Computed values

| crystal | symmetry | case | method | remark | result | measured |
|---|---|---|---|---|---|---|
| wurtzite AlN | - | - | GW (G0W0@PBE) | - | calculated energy gap 5.50 eV | band gap 6.2 eV (wurtzite, 300 K, direct) |
| CrFe | Pm-3m | superlattice, 1/1 stacking | DFT-LDA | doubtful: it includes the strain energy of another functional's geometry | enthalpy of formation 0.17 eV/atom | - |
| Ti2V2Si3Pd | Pmmm | - | GGA-PBEsol | - | average volume per atom 13.4 Å³/atom | - |
| Zn2Cd2S2TeSe | Fmm2 | superlattice, 1/1 stacking | GLLB-SC | - | electron band mass 0.14 mₑ | - |